Simulation summary

Zn2Hg2S3Se [Pmm2], -1.6% uniaxial strain along [100] by HSE06@PBE => computed E_gap 1.21 eV
AlB2N3 [No. 42], at 2 gigapascals by LAK => computed E_g (direct) 4.325 eV
ordered AlP0.5As0.5 [No. 8], at 6 gigapascals by PW91 => harmonic average of the effective mass of holes over crystal directions 0.312 m₀
cubic perovskite LaAlO3 by DFT-PBEsol (remark: without LO-TO splitting) => highest-frequency Γ mode without LO–TO splitting 679 cm-1